NdB6 (Pm-3m) | GGA-PBE (remark: 4f moments left out) | magnetic moment: 0.00 μB/atom
Co2O(PO4) (Imma) | r²SCAN+U | magnetic moment: 0.12 μB/atom
Co3PtH (Pm-3m) | GGA-PBEsol | magnetic moment: 0.97 μB/atom
RbCrMo2O8 (P-3m1) | r²SCAN | magnetic moment: 0.00 μB/atom
ZrSnF6 (Fm-3m) | GGA-PBE | magnetic moment: 0.00 μB/atom
LiBaBr3 (Pnma) | r²SCAN | magnetic moment: 0.00 μB/atom
LuRu2In (Fm-3m) | r²SCAN (remark: the magnetic order is undecided) | magnetic moment: 0.13 μB/atom
Li2HgO2 (Pmm2) | r²SCAN | magnetic moment: 0.00 μB/atom
Na2ThF6 (Immm) | r²SCAN | magnetic moment: 0.00 μB/atom
europium(II) sulfate (P2_1/m) | r²SCAN | magnetic moment: 1.17 μB/atom
RbGeIO6 (P312) | HSE | magnetic moment: 0.00 μB/atom
Si16Sb8As30Te9 (P-3) | r²SCAN+rVV10 | magnetic moment: 0.00 μB/atom
CoFe2Se4 (Pban) | r²SCAN | magnetic moment: 0.00 μB/atom
Lu2ThS4 (Cmmm) | r²SCAN | magnetic moment: 0.00 μB/atom
HfBe3B2 (P6/mmm) | r²SCAN | magnetic moment: 0.00 μB/atom
TmSI (Pmmn) | GGA-PBE (remark: 4f moments left out) | magnetic moment: 0.00 μB/atom